First-principles data

ZnCoY3 (space group P-1) | r2SCAN | ΔHf: -0.14 eV atom⁻¹